First-principles data

| formula | symmetry | theory | calculated energy band gap [eV] | measured |
|---|---|---|---|---|
| beryllium selenide | P-3m1, no. 164 | M11 | 8.11 | BeSe (F-43m): band gap 4.0 eV |
| AgCd3Ta6 | Amm2, no. 38 | DFT-PBEsol | 0.00 | - |